Formula & Symmetry & Functional & Result \\
\hline
ZnGa2Al & P4/mmm, no. 123 & r²SCAN & absolute value of the nuclear quadrupole coupling constant of gallium 6.34 MHz; max. NQR freq. (Ga) 3.17 MHz; Vzz at the Al nucleus 0.44 ×10²¹ V/m²; (Vxx − Vyy)/Vzz at the Al site 0.00; absolute value of the nuclear quadrupole coupling constant of aluminum 1.57 MHz; max. NQR freq. (Al) 0.470 MHz \\
EuNiIn2 & Cmcm, no. 63 & r²SCAN & volume dependence of the magnetic moment, ∂ln m/∂ln V -0.03; bulk modulus 57.5 GPa \\